isolated W adatom on Cu(100) under 1.5% biaxial tensile strain | RPBE (remark: the same calculation in r2SCAN+rVV10 missed its lab check on metal adatoms; functionals disagree on its spin) | adsorption energy from the free atom (negative if bound) -3.015 eV